DFT results

[DFT-r2SCAN] Ba₆In₂O (barium indium oxide) [Fm3̄m, cubic]: average Bader charge of Ba = 1.00 e, average Bader charge of In = -2.08 e, average Bader charge of O = -1.48 e
[r2SCAN+rVV10] CsKLi₂Te₂ (cesium potassium lithium telluride) [P4mm, tetragonal]: heat of formation = -1.2 eV per atom
[r2SCAN+rVV10 shifted to the HSE06 gap] Cu(SO₄)₂ [C2/m, monoclinic]: refractive index at 46° from [001] at a wavelength of 589 nm = 0.12, refractive index along the b axis at 589 nm = 1.83, refractive index for 589 nm light polarised at an angle of 40° to the a-axis = 4.72
[DFT-r2SCAN] V₂Ni₉Cu intermetallic [P4/mmm, tetragonal]: saturation magnetisation μ_0M_s = 0.042 T, spin polarization at the Fermi level = -53 %
[r2SCAN+rVV10] Zr₂VTe₆ (zirconium vanadium telluride) [C2/m, monoclinic]: DOS at the Fermi level (SOC included) = 0.31 per eV per atom
[DFT-r2SCAN] La₂Pd₃Al₄Sn intermetallic [P4̄m2, tetragonal]: DOS(EF) = 0.59 per eV per atom
[DFT-r2SCAN] Sc₂Ni₄Zn₅ intermetallic [Fmmm, orthorhombic]: unscreened Drude plasma energy = 3.54 eV, lowest bare plasma energy over all polarisations = 2.81 eV, position of the lowest plasmon resonance = 12.64 eV, solar absorptance at zero transmittance = 40 %, luminous transmittance T_lum for a 10 nm thin film = 26 %, bandwidth of hyperbolic dispersion = 0.00 eV
[r2SCAN+rVV10 shifted to the HSE06 gap] C7H7LiO4 [P21/c]: refractive index along the b axis at 589 nm = 1.67, refractive index for 589 nm light polarised at an angle of 36° to the a-axis = 1.71, refractive index at 16° from [001] at a wavelength of 589 nm = 1.87